Within HSE06 with spin-orbit coupling, OsSbAs (P21/c, #14) is found to have a difference between the minimum direct gap and the fundamental gap (HSE06+SOC) of 0.41 eV.